SiO₂(101) (α-cristobalite, 4.9 single silanols/nm²), band of the Si-O stretch of OH bonded to Si (mixed with the motion of the slab's own bonds; the higher in wavenumber of 2 such; 3 modes per cell) at the reacting site after the step O-MoCl4* + BEt3 → O-MoEtCl3* + BEt2Cl (earlier: MoCl5 binds at O-H and loses Cl as HCl), supercell cross-section 1.6 nm² / rev-vdW-DF2 (remark: such values missed their lab check in r2SCAN+rVV10; the product may have lower forms) / intensity-weighted average harmonic wavenumber 938 cm-1
β-Si₃N₄(0001) surface terminated with 6.0 NH₂ and 6.0 NH per nm², band of the bend of NH bonded to two Si (mixed with the antisymmetric Si-N stretch of NH bonded to two Si; the higher in wavenumber of 2 such; 2 modes per cell) at the reacting site after the step Mo(CO)6 → Mo(CO)5* + CO, supercell cross-section 1.5 nm² / DFT-PBEsol (remark: such values missed their lab check in r2SCAN+rVV10; the product may have lower forms) / intensity-weighted average harmonic wavenumber 1137 cm-1